Simulation summary

K₂MnHgCl₆(110) surface (space group No. 2), 10.8 Å thick layer
functional: r2SCAN+rVV10
remark: not the ground state
largest on-site spin moment: 4.503 μB

Pd₂₀Te₇ (space group No. 148), Zn dopant on a Pd site (site 3 of 4), on 1 of 20 sublattice sites
functional: HSE06
N(E) within ~0.4 eV of EF: 0.319 states/eV per atom